Calculated properties

Cu at the Σ7 (321)[-111] symmetric tilt grain boundary in fcc Ir, substituting on the most compressed Ir site, one solute atom per 0.83 nm²; r2SCAN (remark: this method missed its lab check); E_seg relative to a substitutional site in bulk Ir (negative if bound) 0.04 eV